| crystal | space group | method | result |
|---|---|---|---|
| Y2RhIrSi4 | Amm2 | r²SCAN | ρλ along the worst axis 40.1 ×10⁻¹⁶ Ω m² |
| Pd2Cu9Au | P4/mmm, No. 123 | r²SCAN | enthalpy of formation -0.09 eV/atom |
| YRhIn5 | P4/mmm, No. 123 | r²SCAN | modulus of elasticity in shear 39.5 GPa; Young's modulus E 102 GPa; transverse contraction ratio 0.29; density 7.97 g/cc; bulk modulus B 79.1 GPa; universal anisotropy 0.07 |
| C4H5O4NS | P-1, No. 2 | r2SCAN+rVV10 | energy separation between the two highest valence bands 0.20 eV |